{"compound": "CeCu₂Sn₂", "space_group": "No. 139", "method": "PBEsol+SOC", "magnetic moment [Bohr magnetons per atom]": 0.13}
{"compound": "FeNi₂B", "space_group": "No. 62", "method": "GGA-PBEsol", "magnetic moment [Bohr magnetons per atom]": 0.68}
{"compound": "Mo₂V₂FeCoGa₂", "space_group": "No. 115", "system": "on the lattice of Mo2Mn2FeCoGa2", "method": "GGA-PBEsol", "magnetic moment [Bohr magnetons per atom]": 0.37}
{"compound": "MnFe₂Al₄", "space_group": "No. 166", "method": "GGA-PBEsol", "magnetic moment [Bohr magnetons per atom]": 0.72}
{"compound": "NaNdSe₂", "space_group": "No. 166", "method": "HSE06", "magnetic moment [Bohr magnetons per atom]": 0.75}
{"compound": "FeBr₃", "space_group": "No. 148", "system": "at 1 GPa", "method": "rVV10", "magnetic moment [Bohr magnetons per atom]": 0.00}
{"compound": "Cs₂KVBr₆", "space_group": "No. 225", "system": "spins ferromagnetic", "method": "PBEsol+SOC", "magnetic moment [Bohr magnetons per atom]": 0.20}
{"compound": "Sc2NiGaO6", "space_group": "R3", "method": "HSE12s", "magnetic moment [Bohr magnetons per atom]": 0.10}
{"compound": "NbCu₇", "space_group": "No. 225", "system": "-0.8% biaxial strain in the (001) plane", "method": "r²SCAN", "remark": "doubtful", "magnetic moment [Bohr magnetons per atom]": 0.23}
{"compound": "Ba₂MnIn₂O₆", "space_group": "No. 166", "method": "GGA-PBEsol", "magnetic moment [Bohr magnetons per atom]": 0.27}
{"compound": "L10 NiPt", "space_group": "No. 123", "system": "+4.5% shear strain between [001] and [100]", "method": "v2-sregTM", "magnetic moment [Bohr magnetons per atom]": 0.56, "experiment": "unstrained NiPt (disordered, Fm-3m): saturation moment per atom 0.25 μB (disordered, vibrating sample magnetometer)"}
{"compound": "Y₃Mn₄Ge₄", "space_group": "No. 71", "method": "vdW-DF2", "magnetic moment [Bohr magnetons per atom]": 0.99}